DFT results

When a Co-for-Ru substitution in BaRu4Sb12 in #204 (on 1 of 8 sublattice sites) is calculated with r²SCAN, the unit-cell parameter a is 9.353 Å, the mean dopant–neighbour distance over the 6 closest atoms is 2.592 Å and the change in cell volume per atom is -0.828 %.
We ran BEEF-vdW on a neutral vacant Nb site (4-fold site) in Nb5Si2P in #69 (32-atom supercell, referenced to the pure elements) (remark: doubtful: it includes the strain energy of another functional's geometry) and found that its defect formation enthalpy ΔHf is 1.90 eV.